Relaxed structures from a DFT study of the etch step (*N)SiF3 + COF2(g) → *N(COF) + SiF4(g) (COF2 breaking the last Si-N back bond; once the site has reacted with 2 HF) on β-Si3N4(0001) with 6.0 F and 6.0 NH per nm²

They can include metastable forms, forms that only their symmetry keeps from distorting, and reference structures, such as a clean host or a free molecule. Many lattices were held, and may come from another functional. Learned potentials proposed many of the starting structures, and made any amorphous part.

A slab (1 C, 13 F, 29 H, 60 N, 1 O and 45 Si atoms), relaxed in r2SCAN+rVV10 with the first 60 atoms held:
149
Lattice="13.1581 0 0 -6.5791 11.3953 0 0 0 25" pbc="T T F"
H 10.91 0.98 6
H 6.86 1.36 6
H 1.97 1.46 6
H 4.33 4.77 6
H 0.28 5.16 6
H 8.55 5.26 6
H -2.25 8.57 6
H 6.86 8.96 6
H 1.97 9.06 6
H 4.55 1.87 6.36
H -0.66 2.73 6.36
H 9.27 3 6.36
H -2.03 5.66 6.36
H 5.92 6.52 6.36
H 2.69 6.8 6.36
H 4.55 9.46 6.36
H -0.66 10.32 6.36
H -3.89 10.6 6.36
N 8.77 0 7.2
Si 10.49 0.21 7.2
Si 7.73 1.38 7.2
Si 1.52 2.21 7.2
N -0.2 2.39 7.2
N 4.61 2.43 7.2
N 8.75 2.78 7.2
N 2.19 3.8 7.2
Si 3.91 4.01 7.2
Si 1.15 5.18 7.2
Si 8.1 6.01 7.2
N -1.97 6.22 7.2
N 6.38 6.19 7.2
N 2.17 6.58 7.2
N 8.768 7.6 7.2
Si -2.67 7.81 7.2
Si 7.73 8.98 7.2
Si 1.52 9.8 7.2
N -0.2 9.99 7.2
N 4.61 10.02 7.2
N -4.41 10.38 7.2
N 4.39 0 8.65
N 10.98 1.02 8.65
N 1.97 1.37 8.65
N 6.78 1.41 8.65
Si 5.06 1.59 8.65
Si -1.15 2.42 8.65
Si 9.25 3.59 8.65
N -2.19 3.8 8.65
N 4.41 4.82 8.65
N 0.2 5.2 8.65
N 8.55 5.17 8.65
Si -1.52 5.39 8.65
Si 5.43 6.22 8.65
Si 2.67 7.38 8.65
N 4.39 7.6 8.65
N -2.17 8.62 8.65
N 1.97 8.97 8.65
N 6.78 9 8.65
Si 5.06 9.19 8.65
Si -1.15 10.02 8.65
Si -3.91 11.18 8.65
N 8.772 0.008 10.096
Si 10.489 0.202 10.092
Si 7.741 1.393 10.09
Si 1.499 2.206 10.1
N -0.225 2.395 10.101
N 4.634 2.419 10.1
N 8.756 2.802 10.108
Si 3.916 3.996 10.106
Si 1.162 5.18 10.102
Si 8.087 6.005 10.095
N -1.938 6.217 10.112
N 6.358 6.179 10.106
N 2.174 6.592 10.101
N 8.774 7.59 10.106
Si -2.666 7.796 10.093
Si 7.741 8.978 10.093
Si 1.513 9.819 10.086
N -0.213 9.979 10.101
N 4.625 10.016 10.102
N -4.39 10.372 10.098
N 2.199 3.795 10.162
N 10.955 1.019 11.536
N 2.013 1.338 11.463
N 6.795 1.374 11.532
Si 5.077 1.563 11.549
N 8.567 5.201 11.544
N -2.201 8.616 11.538
N 2.003 9.014 11.526
N 6.803 8.997 11.546
Si -1.168 2.41 11.57
Si 9.245 3.61 11.575
N 4.37 4.824 11.569
N 0.241 5.157 11.566
Si -1.487 5.384 11.579
Si 5.417 6.219 11.572
Si 2.666 7.423 11.551
Si 5.082 9.194 11.57
Si -1.146 9.985 11.568
Si -3.894 11.176 11.562
N -2.192 3.808 11.669
N 4.387 7.605 11.65
N -2.175 11.368 11.669
H 2.142 1.943 12.269
N 4.562 2.446 12.911
N 8.689 2.747 12.946
N 6.44 6.209 12.938
N 2.1 6.597 12.928
N -0.134 9.933 12.944
N 4.603 10.086 12.949
Si 10.462 0.223 12.983
Si 7.727 1.355 12.978
N -0.194 2.422 12.965
Si 3.982 4.02 13.033
Si 1.169 5.192 13.014
Si 8.12 6.036 12.981
N -1.964 6.293 12.951
Si -2.685 7.822 12.982
Si 7.739 8.968 12.993
Si 1.552 9.817 12.98
N -4.45 10.365 12.975
N 8.769 0.005 13.128
N -4.377 7.612 13.139
H 0.315 1.57 13.166
N 2.306 3.975 13.546
H 4.579 1.917 13.776
H -0.695 2.691 13.803
H 9.126 3.031 13.816
H -1.96 5.763 13.815
H 5.979 6.539 13.782
H 2.632 6.835 13.761
H 4.563 9.527 13.796
H -0.6 10.175 13.811
H -3.85 10.501 13.783
F 6.758 1.336 14.247
F 10.92 1.036 14.277
F 4.663 4.716 14.304
F 0.171 5.2 14.272
F 8.614 5.212 14.256
F -2.226 8.674 14.255
F 6.788 8.949 14.272
F 2.043 9.013 14.264
O 4.396 7.406 15.108
Si 2.136 3.509 15.17
F 3.246 2.434 15.517
F 0.775 2.842 15.583
F 2.362 4.717 16.166
C 4.262 7.017 16.215
F 5.061 6.187 16.833
F 3.3 7.363 17.031

A slab (1 C, 13 F, 29 H, 60 N, 1 O and 45 Si atoms), relaxed in r2SCAN+rVV10 with the first 60 atoms held:
149
Lattice="13.1581 0 0 -6.5791 11.3953 0 0 0 25" pbc="T T F"
H 10.91 0.98 6
H 6.86 1.36 6
H 1.97 1.46 6
H 4.33 4.77 6
H 0.28 5.16 6
H 8.55 5.26 6
H -2.25 8.57 6
H 6.86 8.96 6
H 1.97 9.06 6
H 4.55 1.87 6.36
H -0.66 2.73 6.36
H 9.27 3 6.36
H -2.03 5.66 6.36
H 5.92 6.52 6.36
H 2.69 6.8 6.36
H 4.55 9.46 6.36
H -0.66 10.32 6.36
H -3.89 10.6 6.36
N 8.77 0 7.2
Si 10.49 0.21 7.2
Si 7.73 1.38 7.2
Si 1.52 2.21 7.2
N -0.2 2.39 7.2
N 4.61 2.43 7.2
N 8.75 2.78 7.2
N 2.19 3.8 7.2
Si 3.91 4.01 7.2
Si 1.15 5.18 7.2
Si 8.1 6.01 7.2
N -1.97 6.22 7.2
N 6.38 6.19 7.2
N 2.17 6.58 7.2
N 8.768 7.6 7.2
Si -2.67 7.81 7.2
Si 7.73 8.98 7.2
Si 1.52 9.8 7.2
N -0.2 9.99 7.2
N 4.61 10.02 7.2
N -4.41 10.38 7.2
N 4.39 0 8.65
N 10.98 1.02 8.65
N 1.97 1.37 8.65
N 6.78 1.41 8.65
Si 5.06 1.59 8.65
Si -1.15 2.42 8.65
Si 9.25 3.59 8.65
N -2.19 3.8 8.65
N 4.41 4.82 8.65
N 0.2 5.2 8.65
N 8.55 5.17 8.65
Si -1.52 5.39 8.65
Si 5.43 6.22 8.65
Si 2.67 7.38 8.65
N 4.39 7.6 8.65
N -2.17 8.62 8.65
N 1.97 8.97 8.65
N 6.78 9 8.65
Si 5.06 9.19 8.65
Si -1.15 10.02 8.65
Si -3.91 11.18 8.65
N 8.771 0.007 10.1
Si 10.487 0.203 10.092
Si 7.739 1.392 10.092
Si 1.501 2.207 10.096
N -0.225 2.397 10.104
N 4.634 2.422 10.106
N 8.757 2.799 10.107
Si 3.914 3.999 10.103
Si 1.161 5.178 10.105
Si 8.089 6.004 10.095
N -1.936 6.217 10.112
N 6.361 6.177 10.103
N 2.173 6.591 10.1
N -4.382 7.588 10.105
Si -2.664 7.797 10.094
Si 7.744 8.976 10.091
Si 1.512 9.816 10.088
N -0.214 9.982 10.103
N 4.625 10.017 10.102
N -4.386 10.368 10.097
N 2.198 3.795 10.153
N 10.954 1.02 11.538
N 2.014 1.337 11.452
N 6.794 1.376 11.538
N 8.568 5.195 11.541
Si 2.671 7.418 11.548
N -2.203 8.623 11.536
N 2.002 9.007 11.528
N 6.802 8.982 11.538
Si 5.075 1.578 11.564
Si -1.168 2.411 11.569
Si 9.248 3.606 11.574
N 4.363 4.834 11.559
N 0.242 5.15 11.572
Si -1.485 5.387 11.581
Si 5.42 6.221 11.568
N 4.39 7.606 11.648
Si 5.085 9.193 11.567
Si -1.15 9.994 11.571
Si -3.894 11.175 11.562
N -2.188 3.807 11.672
N -2.175 11.381 11.676
H 2.116 1.928 12.268
N 4.592 2.484 12.939
N 8.697 2.742 12.947
N 6.448 6.208 12.932
N -1.97 6.298 12.945
N 2.124 6.578 12.924
N -0.136 9.934 12.946
N 4.611 10.086 12.947
Si 10.46 0.217 12.982
Si 7.732 1.351 12.978
N -0.207 2.378 12.993
Si 3.968 4.051 13.03
Si 1.165 5.194 13.03
Si 8.129 6.031 12.977
Si -2.686 7.829 12.982
Si 7.738 8.959 12.985
Si 1.548 9.811 12.98
N -4.454 10.347 12.953
N -4.376 7.606 13.137
N 2.189 11.393 13.129
H 0.218 1.47 13.16
N 2.284 3.942 13.504
H 4.746 1.992 13.813
H -0.773 2.601 13.806
H 9.128 3.032 13.817
H -1.938 5.78 13.815
H 6.003 6.569 13.771
H 2.614 6.863 13.766
H 4.602 9.538 13.802
H -0.606 10.162 13.814
H -3.972 10.602 13.807
F 10.914 1.023 14.283
F 6.767 1.336 14.253
F 4.621 4.818 14.274
F 8.619 5.202 14.25
F 0.158 5.262 14.263
F -2.221 8.668 14.258
F 6.786 8.946 14.262
F 2.039 9.003 14.263
F 2.076 1.381 14.481
Si 2.017 2.926 14.836
O 4.384 7.444 15.244
F 0.703 3.142 15.662
F 3.214 3.087 15.859
C 4.014 6.653 16.035
F 2.788 6.176 16.114
F 4.728 6.111 16.984

A slab (1 C, 9 F, 29 H, 60 N, 1 O and 44 Si atoms), relaxed in r2SCAN+rVV10 with the first 60 atoms held:
144
Lattice="13.1581 0 0 -6.5791 11.3953 0 0 0 25" pbc="T T F"
H 10.91 0.98 6
H 6.86 1.36 6
H 1.97 1.46 6
H 4.33 4.77 6
H 0.28 5.16 6
H 8.55 5.26 6
H -2.25 8.57 6
H 6.86 8.96 6
H 1.97 9.06 6
H 4.55 1.87 6.36
H -0.66 2.73 6.36
H 9.27 3 6.36
H -2.03 5.66 6.36
H 5.92 6.52 6.36
H 2.69 6.8 6.36
H 4.55 9.46 6.36
H -0.66 10.32 6.36
H -3.89 10.6 6.36
N 8.77 0 7.2
Si 10.49 0.21 7.2
Si 7.73 1.38 7.2
Si 1.52 2.21 7.2
N -0.2 2.39 7.2
N 4.61 2.43 7.2
N 8.75 2.78 7.2
N 2.19 3.8 7.2
Si 3.91 4.01 7.2
Si 1.15 5.18 7.2
Si 8.1 6.01 7.2
N -1.97 6.22 7.2
N 6.38 6.19 7.2
N 2.17 6.58 7.2
N 8.768 7.6 7.2
Si -2.67 7.81 7.2
Si 7.73 8.98 7.2
Si 1.52 9.8 7.2
N -0.2 9.99 7.2
N 4.61 10.02 7.2
N -4.41 10.38 7.2
N 4.39 0 8.65
N 10.98 1.02 8.65
N 1.97 1.37 8.65
N 6.78 1.41 8.65
Si 5.06 1.59 8.65
Si -1.15 2.42 8.65
Si 9.25 3.59 8.65
N -2.19 3.8 8.65
N 4.41 4.82 8.65
N 0.2 5.2 8.65
N 8.55 5.17 8.65
Si -1.52 5.39 8.65
Si 5.43 6.22 8.65
Si 2.67 7.38 8.65
N 4.39 7.6 8.65
N -2.17 8.62 8.65
N 1.97 8.97 8.65
N 6.78 9 8.65
Si 5.06 9.19 8.65
Si -1.15 10.02 8.65
Si -3.91 11.18 8.65
N 8.772 0.004 10.098
Si 10.487 0.202 10.09
Si 7.742 1.39 10.089
Si 1.497 2.206 10.1
N -0.226 2.395 10.098
N 4.635 2.422 10.101
N 8.756 2.799 10.106
Si 3.914 3.998 10.109
Si 1.16 5.179 10.106
Si 8.089 6.006 10.094
N -1.94 6.221 10.108
N 6.359 6.177 10.107
N 2.177 6.588 10.101
N -4.384 7.591 10.106
Si -2.666 7.8 10.093
Si 7.743 8.979 10.092
Si 1.514 9.814 10.088
N -0.213 9.979 10.103
N 4.624 10.015 10.103
N -4.385 10.37 10.1
N 2.196 3.795 10.167
N 10.949 1.026 11.529
N 2.021 1.335 11.456
N 6.798 1.372 11.532
N 8.576 5.2 11.537
N -2.203 8.626 11.537
N 2.006 9.002 11.527
N 6.805 8.993 11.542
Si 5.082 1.577 11.553
Si -1.171 2.413 11.567
Si 9.245 3.606 11.572
N 4.36 4.827 11.574
N 0.231 5.166 11.568
Si -1.498 5.388 11.576
Si 5.42 6.215 11.574
Si 2.675 7.413 11.551
Si 5.085 9.196 11.569
Si -1.141 9.991 11.574
Si -3.888 11.173 11.565
N -2.193 3.809 11.664
N 4.394 7.605 11.662
N -2.169 11.378 11.684
H 2.124 1.933 12.269
N -0.186 2.418 12.945
N 4.593 2.479 12.918
N 8.69 2.745 12.945
N 6.456 6.193 12.931
N -1.984 6.297 12.942
N 2.133 6.554 12.923
N -0.123 9.926 12.949
N 4.616 10.102 12.941
Si 10.466 0.235 12.98
Si 7.73 1.351 12.977
Si 1.124 5.205 13.035
Si 8.139 6.034 12.976
Si -2.687 7.831 12.98
Si 7.735 8.967 12.99
Si 1.563 9.812 12.979
N -4.457 10.367 12.977
N 8.773 0.001 13.126
Si 3.99 4.043 13.058
N -4.378 7.617 13.137
H 0.303 1.559 13.167
N 2.277 3.963 13.559
H 4.605 1.938 13.774
H -0.61 2.76 13.799
H 9.132 3.026 13.814
H -1.962 5.775 13.811
H 6.002 6.451 13.799
H 2.627 6.805 13.773
H 4.655 9.586 13.813
H -0.587 10.174 13.815
H -3.874 10.516 13.795
F 6.76 1.327 14.244
F 2.079 8.992 14.247
F 10.924 1.042 14.272
F 4.599 4.862 14.282
F 8.628 5.212 14.252
F 0.13 5.306 14.265
F -2.226 8.683 14.251
F 6.767 8.932 14.259
C 2.024 3.261 14.705
F 3.201 2.698 15.185
O 1.033 3.066 15.33

A slab (1 C, 9 F, 29 H, 60 N, 1 O and 44 Si atoms), relaxed in r2SCAN+rVV10 with the first 60 atoms held:
144
Lattice="13.1581 0 0 -6.5791 11.3953 0 0 0 25" pbc="T T F"
H 10.91 0.98 6
H 6.86 1.36 6
H 1.97 1.46 6
H 4.33 4.77 6
H 0.28 5.16 6
H 8.55 5.26 6
H -2.25 8.57 6
H 6.86 8.96 6
H 1.97 9.06 6
H 4.55 1.87 6.36
H -0.66 2.73 6.36
H 9.27 3 6.36
H -2.03 5.66 6.36
H 5.92 6.52 6.36
H 2.69 6.8 6.36
H 4.55 9.46 6.36
H -0.66 10.32 6.36
H -3.89 10.6 6.36
N 8.77 0 7.2
Si 10.49 0.21 7.2
Si 7.73 1.38 7.2
Si 1.52 2.21 7.2
N -0.2 2.39 7.2
N 4.61 2.43 7.2
N 8.75 2.78 7.2
N 2.19 3.8 7.2
Si 3.91 4.01 7.2
Si 1.15 5.18 7.2
Si 8.1 6.01 7.2
N -1.97 6.22 7.2
N 6.38 6.19 7.2
N 2.17 6.58 7.2
N 8.768 7.6 7.2
Si -2.67 7.81 7.2
Si 7.73 8.98 7.2
Si 1.52 9.8 7.2
N -0.2 9.99 7.2
N 4.61 10.02 7.2
N -4.41 10.38 7.2
N 4.39 0 8.65
N 10.98 1.02 8.65
N 1.97 1.37 8.65
N 6.78 1.41 8.65
Si 5.06 1.59 8.65
Si -1.15 2.42 8.65
Si 9.25 3.59 8.65
N -2.19 3.8 8.65
N 4.41 4.82 8.65
N 0.2 5.2 8.65
N 8.55 5.17 8.65
Si -1.52 5.39 8.65
Si 5.43 6.22 8.65
Si 2.67 7.38 8.65
N 4.39 7.6 8.65
N -2.17 8.62 8.65
N 1.97 8.97 8.65
N 6.78 9 8.65
Si 5.06 9.19 8.65
Si -1.15 10.02 8.65
Si -3.91 11.18 8.65
N 8.769 0.002 10.098
Si 10.484 0.202 10.089
Si 7.74 1.39 10.09
Si 1.5 2.207 10.099
N -0.225 2.397 10.102
N 4.636 2.424 10.098
N 8.757 2.798 10.106
Si 3.912 3.998 10.102
Si 1.159 5.181 10.108
Si 8.09 6.005 10.094
N -1.939 6.22 10.108
N 6.36 6.178 10.107
N 2.176 6.59 10.102
N 8.775 7.589 10.105
Si -2.666 7.801 10.094
Si 7.743 8.976 10.092
Si 1.51 9.812 10.089
N -0.216 9.98 10.104
N 4.624 10.017 10.102
N -4.386 10.369 10.1
N 2.195 3.796 10.159
N 10.943 1.026 11.53
N 2.017 1.338 11.455
N 6.795 1.374 11.532
N 8.574 5.199 11.538
N -2.21 8.63 11.537
N 1.999 8.999 11.529
N 6.803 8.982 11.54
Si 5.08 1.583 11.556
Si -1.173 2.41 11.565
Si 9.245 3.605 11.573
N 4.358 4.835 11.559
N 0.232 5.169 11.575
Si -1.499 5.39 11.578
Si 5.421 6.216 11.571
Si 2.678 7.414 11.551
Si 5.087 9.197 11.567
Si -1.15 9.997 11.575
Si -3.895 11.176 11.567
N -2.191 3.808 11.67
N 4.395 7.607 11.66
N -2.175 11.386 11.684
H 2.141 1.914 12.278
N 4.602 2.494 12.919
N 8.69 2.743 12.945
N 6.447 6.175 12.937
N -1.997 6.299 12.938
N 2.157 6.548 12.927
N -0.133 9.928 12.95
N 4.616 10.103 12.939
Si 10.454 0.23 12.976
Si 7.722 1.353 12.98
N -0.207 2.381 12.974
Si 3.959 4.039 13.021
Si 1.126 5.221 13.045
Si 8.133 6.032 12.977
Si -2.696 7.837 12.982
Si 7.731 8.97 12.992
Si 1.552 9.811 12.98
N -4.476 10.371 12.97
N 8.765 -0.001 13.123
N -4.387 7.615 13.137
H 0.261 1.498 13.152
N 2.241 3.928 13.499
H 4.397 1.906 13.721
H -0.739 2.62 13.804
H 9.107 3.043 13.819
H -1.973 5.781 13.808
H 5.99 6.428 13.806
H 2.653 6.801 13.775
H 4.651 9.584 13.809
H -0.598 10.183 13.814
H -4.023 10.663 13.831
F 2.067 8.992 14.248
F 10.909 1.032 14.278
F 6.764 1.329 14.252
F 4.512 4.849 14.281
F 8.624 5.211 14.254
F 0.121 5.351 14.263
F -2.228 8.673 14.257
F 6.763 8.936 14.262
C 1.97 2.961 14.429
O 2.494 1.887 14.575
F 1.019 3.31 15.317

A slab (1 C, 9 F, 29 H, 60 N, 1 O and 44 Si atoms), relaxed in r2SCAN+rVV10 with the first 60 atoms held:
144
Lattice="13.1581 0 0 -6.5791 11.3953 0 0 0 25" pbc="T T F"
H 10.91 0.98 6
H 6.86 1.36 6
H 1.97 1.46 6
H 4.33 4.77 6
H 0.28 5.16 6
H 8.55 5.26 6
H -2.25 8.57 6
H 6.86 8.96 6
H 1.97 9.06 6
H 4.55 1.87 6.36
H -0.66 2.73 6.36
H 9.27 3 6.36
H -2.03 5.66 6.36
H 5.92 6.52 6.36
H 2.69 6.8 6.36
H 4.55 9.46 6.36
H -0.66 10.32 6.36
H -3.89 10.6 6.36
N 8.77 0 7.2
Si 10.49 0.21 7.2
Si 7.73 1.38 7.2
Si 1.52 2.21 7.2
N -0.2 2.39 7.2
N 4.61 2.43 7.2
N 8.75 2.78 7.2
N 2.19 3.8 7.2
Si 3.91 4.01 7.2
Si 1.15 5.18 7.2
Si 8.1 6.01 7.2
N -1.97 6.22 7.2
N 6.38 6.19 7.2
N 2.17 6.58 7.2
N 8.768 7.6 7.2
Si -2.67 7.81 7.2
Si 7.73 8.98 7.2
Si 1.52 9.8 7.2
N -0.2 9.99 7.2
N 4.61 10.02 7.2
N -4.41 10.38 7.2
N 4.39 0 8.65
N 10.98 1.02 8.65
N 1.97 1.37 8.65
N 6.78 1.41 8.65
Si 5.06 1.59 8.65
Si -1.15 2.42 8.65
Si 9.25 3.59 8.65
N -2.19 3.8 8.65
N 4.41 4.82 8.65
N 0.2 5.2 8.65
N 8.55 5.17 8.65
Si -1.52 5.39 8.65
Si 5.43 6.22 8.65
Si 2.67 7.38 8.65
N 4.39 7.6 8.65
N -2.17 8.62 8.65
N 1.97 8.97 8.65
N 6.78 9 8.65
Si 5.06 9.19 8.65
Si -1.15 10.02 8.65
Si -3.91 11.18 8.65
N 8.772 0.002 10.096
Si 10.486 0.201 10.089
Si 7.743 1.388 10.088
Si 1.498 2.207 10.099
N -0.226 2.396 10.103
N 4.636 2.424 10.101
N 8.757 2.798 10.106
Si 3.91 3.998 10.102
Si 1.159 5.18 10.106
Si 8.089 6.004 10.095
N -1.941 6.22 10.108
N 6.358 6.175 10.108
N 2.177 6.59 10.101
N 8.774 7.589 10.104
Si -2.667 7.8 10.093
Si 7.744 8.978 10.091
Si 1.511 9.813 10.088
N -0.215 9.98 10.104
N 4.625 10.016 10.102
N -4.385 10.37 10.101
N 2.194 3.795 10.155
N 10.945 1.025 11.53
N 2.02 1.339 11.454
N 6.8 1.366 11.53
N 8.573 5.198 11.539
N -2.21 8.63 11.536
N 2.003 9.001 11.527
N 6.804 8.986 11.54
Si 5.086 1.582 11.556
Si -1.171 2.409 11.569
Si 9.246 3.605 11.573
N 4.345 4.835 11.562
N 0.233 5.169 11.569
Si -1.497 5.39 11.577
Si 5.417 6.212 11.573
Si 2.678 7.415 11.551
Si 5.087 9.195 11.567
Si -1.147 9.995 11.575
Si -3.892 11.178 11.567
N -2.19 3.808 11.669
N 4.395 7.606 11.66
N -2.172 11.385 11.688
H 2.115 1.924 12.277
N 4.641 2.505 12.922
N 8.691 2.742 12.945
N 6.445 6.171 12.938
N -1.992 6.299 12.938
N 2.147 6.557 12.927
N -0.129 9.923 12.949
N 4.618 10.101 12.94
Si 10.46 0.229 12.978
Si 7.729 1.349 12.977
N -0.206 2.383 12.974
Si 3.956 4.034 13.026
Si 1.128 5.221 13.038
Si 8.131 6.03 12.978
Si -2.696 7.833 12.979
Si 7.732 8.967 12.99
Si 1.557 9.809 12.979
N -4.468 10.368 12.972
N -4.387 7.613 13.135
N 2.191 11.392 13.122
H 0.251 1.499 13.174
N 2.24 3.921 13.488
H 4.623 1.952 13.77
H -0.699 2.673 13.81
H 9.118 3.034 13.817
H -1.958 5.783 13.81
H 5.988 6.425 13.807
H 2.639 6.81 13.778
H 4.654 9.583 13.811
H -0.594 10.168 13.816
H -3.946 10.585 13.814
F 6.767 1.322 14.249
F 2.073 8.992 14.248
F 10.912 1.031 14.278
F 4.513 4.833 14.291
F 8.623 5.209 14.254
F 0.118 5.323 14.251
F -2.234 8.679 14.252
F 6.764 8.933 14.259
F 2.571 1.894 14.485
C 1.889 3.111 14.541
O 1.139 3.264 15.444
